Simulation summary

Compound & Space group & Theory & Remark & Formation enthalpy [eV atom⁻¹] & experimental value \\
\hline
Ca$_{2}$BiTaO$_{6}$ & #148 & LDA & doubtful: it includes the strain energy of another functional's geometry & -2.86 & - \\
Pd2CuIn & P4/mmm & r²SCAN & - & -0.43 & - \\
ZrGaTl$_{2}$ & #139 & r2SCAN-L & - & 0.01 & - \\
SrMg$_{2}$CuGa & #107 & LDA & doubtful: it includes the strain energy of another functional's geometry & -0.19 & - \\
SrNiCl$_{6}$ & #166 & r²SCAN & - & -1.37 & - \\
K$_{2}$AuCl$_{4}$ & #123 & MS-PBEl & - & -1.23 & - \\
Cd$_{5}$Hg$_{2}$S$_{6}$Se & #44 & AM05 & doubtful: it includes the strain energy of another functional's geometry & -0.46 & - \\
Bi$_{2}$OS$_{2}$ & #36 & revTPSS & doubtful: it includes the strain energy of another functional's geometry & -0.71 & - \\
LiCd$_{2}$InSe$_{4}$ & #121 & N12 & - & -0.66 & - \\
LiIn$_{3}$As$_{2}$Te$_{2}$ & #115 & optB86b-vdW & doubtful: it includes the strain energy of another functional's geometry & -0.38 & - \\
Na$_{3}$LuBrCl$_{5}$ & #1 & PET-MAD-S 1.6 (machine-learned potential) & - & -2.25 & - \\
La$_{2}$InTe & #123 & r2SCAN+rVV10 & - & -1.16 & - \\
Ni2In-type Mg$_{2}$Sn & - & HSE06 & doubtful: it includes the strain energy of another functional's geometry & -0.02 & Mg2Sn (CaF2 type (C1), Fm-3m): formation enthalpy -80.5 kJ/mol (298 K) \\
YAuSi & #186 & HSE06 & - & -0.91 & - \\
Cd3BAsO3 & P63/mmc & SOGGA & doubtful: it includes the strain energy of another functional's geometry & -1.06 & - \\
Y2ZrIr3 & P-3m1 & HSE06 & - & -0.90 & - \\
Ca$_{2}$Sb$_{2}$O$_{7}$ & #12 & LDA & - & -2.36 & - \\
ScInN$_{2}$ & #10 & LDA & - & -1.11 & - \\
SnHfO$_{3}$ & #11 & MS2 & doubtful: it includes the strain energy of another functional's geometry & -2.75 & - \\
TiSnS$_{3}$Se & #8 & optB88-vdW & doubtful: it includes the strain energy of another functional's geometry & -0.95 & - \\
Cs$_{4}$TeHI & #107 & PBEsol & - & -0.98 & - \\
TiCu$_{2}$Pt & #99 & PBEsol & - & -0.31 & - \\
RuPt3 & Pmmm & PBEsol & - & 0.01 & - \\
Ti6Zn2AlIn3 & I4mm & PBEsol & - & -0.24 & - \\
Ba3Ga4O9 & R-3m & r2SCAN+rVV10 & - & -2.43 & - \\
Rb$_{3}$AuCl$_{2}$ & #71 & vdW-DF2 & - & -1.80 & - \\
Rb4SSe & P4/mmm & r²SCAN & - & -1.24 & - \\
LaAg$_{4}$Si$_{2}$ & #139 & PET-OMat-S (machine-learned potential) & - & -0.02 & - \\
Ti4GaC2As & P-6m2 & HSE06 & doubtful: it includes the strain energy of another functional's geometry & -0.96 & - \\
Ag$_{2}$Zn$_{2}$In$_{2}$Se$_{5}$S & #1 & r²SCAN & - & -0.63 & - \\
RbCs2TeF & P4/mmm & HSE06 & - & -1.77 & - \\
LaTaAs2 & R-3m & optB88-vdW & - & -0.87 & - \\